Simulation summary

* amorphous 4:1:1 indium-gallium-zinc oxide, Zn atom (neighbours O at 1.98, 1.98, 2.03 and 2.05 Å; nearest metal Zn at 3.04 Å; 2.46 Å from the defect) at an O vacancy (charge +2; the missing O was bonded to 3 In and 2 Zn; nearest metals In at 2.3 Å, Zn at 2.5 Å, In at 2.5 Å, Zn at 2.5 Å and In at 2.6 Å): r²SCAN (remark: such values missed their lab check; a learned potential made the glass; includes a lasting rearrangement of the glass) quadrupole coupling C_Q of ⁶⁷Zn 17.2 MHz, field-gradient asymmetry η 0.65
* C diffusion along the Σ5 (210)[001] symmetric tilt grain boundary in bcc Mo: GGA-PBEsol (remark: the same calculation in r2SCAN missed its lab check) activation energy including any defect formation (along [001]) 1.61 eV, activation energy including any defect formation (along [1-20]) 1.99 eV, activation energy in the easiest direction minus the bulk's 0.27 eV, activation energy in the easiest direction minus the bulk's, plus the segregation energy -2.07 eV
* ceria (CeO2) (Fm-3m), K on Ce's site: HSE highest stable charge 1 e, lowest stable charge -3 e
* amorphous In-Ga-Zn oxide (In:Ga:Zn = 2:1:3), O atom (neighbours Zn at 2.01 Å (which has 4 O), Zn at 2.04 Å (5 O), In at 2.12 Å (5 O), In at 2.15 Å (5 O); 2.12 Å from the defect) at an O vacancy (charge +2; the missing O was bonded to 1 In, 1 Ga and 2 Zn; nearest metals Zn at 1.8 Å, In at 2.1 Å, Zn at 2.5 Å, Ga at 2.7 Å and Zn at 3.1 Å), 1 eV broadening, energy scale calibrated to ZnO's measured peak: LAK with a full core hole on r2SCAN geometries (remark: such values missed their lab check; a learned potential made the glass; includes a lasting rearrangement of the glass) peak energy of the O K-edge absorption (5th of 5 peaks) 545.8 eV
* Ge–Si bond cleavage in Ge(SiH3)2(OH)-SiH3 (SiGe cluster model) by HF2⁻ and NH4⁺ in aqueous solution, 3 more waters included explicitly, 1 mol dm⁻³ etchant with its components already associated, proceeds directly with no adduct: LC-ωPBE-D3(BJ)/SMD//B3LYP-D4 (remark: this method missed its lab check; no saddle was found, so a constrained structure stands in for it; in ωB97M-V/SMD it lies below a neighboring minimum, so is no barrier from that side) Gibbs energy of the first transition state relative to the separated reactants (Ge-F forms and Ge-Si breaks, 25 °C) 170.8 kJ/mol
* cubic Sc2O3 (Ia-3), Al on Sc's site next to N on O's site, charge +4, C1 symmetry, local vibrational mode: the 6th highest of 6 found about its light atoms: r²SCAN (remark: its lab check passed, but had no case like this; may lie within the host's longitudinal optical band) harmonic wavenumber 729 cm-1, harmonic wavenumber (¹⁵N in place of ¹⁴N at the defect's N) 727 cm-1
* wurtzite GaN (P63mc), Ir on Ga's site, charge +2: PBEsol (partly with r2SCAN force constants) + T-matrix (remark: not checked against measurements; the defect's scattering is probably a little low; a charged defect's resonance can depend on the cell's size; from a small supercell, whose images affect the defect strongly) lowest resonant phonon-scattering frequency (sharp or broad, from the scattering phase shifts) 2.4 THz
* a-GaZnO (Ga:Zn = 5:1), Ga atom (bonded to 4 O; to 5 O without the defect; 2.70 Å from the defect) at an O vacancy (charge +2; the missing O was bonded to 3 Ga; nearest metals Ga at 2.0 Å, Ga at 2.1 Å, Ga at 2.7 Å, Ga at 2.9 Å and Ga at 3.3 Å): LAK on r2SCAN geometries (remark: such values missed their lab check; a learned potential made the glass; includes a lasting rearrangement of the glass; the sign means little, as η is near 1) quadrupole coupling C_Q of ⁷¹Ga -16.8 MHz
* a-GaZnO (Ga:Zn = 1:2), Zn atom (bonded to 4 O; 3.36 Å from the defect) at an O vacancy (charge +2; the missing O was bonded to 2 Ga and 2 Zn; nearest metals Zn at 2.1 Å, Ga at 2.2 Å, Ga at 2.5 Å, Zn at 2.6 Å and Zn at 3.1 Å): r²SCAN (remark: not checked against measurements; a learned potential made the glass; includes a lasting rearrangement of the glass; without the cell's charged background, about 0.2 eV higher per unit of positive charge; with the core hole its sign may differ) initial-state Zn 1s binding-energy shift (relative to its element's mean in the defect-free film) 0.04 eV, initial-state Zn 1s binding-energy shift (relative to the same atom without the defect) 0.03 eV
* Mn substituting for Ni at the Σ5 (310)[001] symmetric tilt grain boundary in fluorite NiSi2, substitutional at the most open Ni site, one solute per 0.92 nm²: r²SCAN (remark: not checked against measurements) segregation energy from a substitutional site in bulk NiSi2 (negative if bound) 0.83 eV
* alpha-CaF2, vanadium interstitial, most stable configuration on the diffusion path: HSE (remark: depends on the cell's size; not checked against measurements) relaxation volume (charge +2, Fermi level at the valence band top) 22.2 Å³, relaxation volume (charge +2, Fermi level at the conduction band bottom) 46.5 Å³
* NbSi2 (P6222), C40, [01-10](0001) shear, all other σ_ij = 0: r²SCAN lowest phonon frequency (of the zone-centre optical modes, negative if imaginary, at 19.7% shear strain) 2.88 THz
* the reaction H2O2* → OOH* + H* on Ir(111) precovered with 2.9 PF3 per nm², 1.03 nm² cell: harmonic transition-state theory on RPBE//rev-vdW-DF2 (remark: any barrier to entering the layer is left out; may be too fast, as any rise to the separated fragments isn't counted; a reactant or product has no intact minimum; further bonds break past the saddle) log10 of the reaction probability per collision from the gas (300 °C, if the layer doesn't block it) -8.5
* a bilayer of ZrSSe (S-Zr-Se from the bottom) on SnS2 in AbC BcA stacking, sites lettered from the bottom, anions in capitals, strained to a common lattice: HSE06-D3(BJ) on r2SCAN+rVV10 geometries (remark: not checked against measurements; sensitive to the layer spacing, which this method didn't relax) energy relative to AbC AbC stacking 23.58 meV per unit cell
* a-InZnO (In:Zn = 2:1), In atom (bonded to 5 O; 3.57 Å from the defect) at an O vacancy (charge 0; the missing O was bonded to 3 In and 1 Zn; nearest metals In at 1.2 Å, In at 2.2 Å, In at 2.4 Å, Zn at 2.6 Å and In at 3.6 Å): r²SCAN (remark: not checked against measurements; a learned potential made the glass; it may ionize in a larger cell; with the core hole its sign may differ) initial-state In 1s binding-energy shift (relative to its element's mean in the defect-free film) 0.12 eV, initial-state In 1s binding-energy shift (relative to the same atom without the defect) 0.27 eV
* uncovered (100) face of Si0.5Ge0.5, reconstructed into asymmetric dimers with primitive (2×2) periodicity, N atom (in N2, which has no bond to the surface; bonded to N; one of 2 alike) of reacted N2O (split into N2 (with no bond to the surface) and O (on Si)), coverage = 0.82/nm2: r2SCAN+rVV10 (remark: one random arrangement of the alloy; other products may be lower) bond length N-N 1.09 Å, height above the adsorbate-free surface's top heavy atom 2.2 Å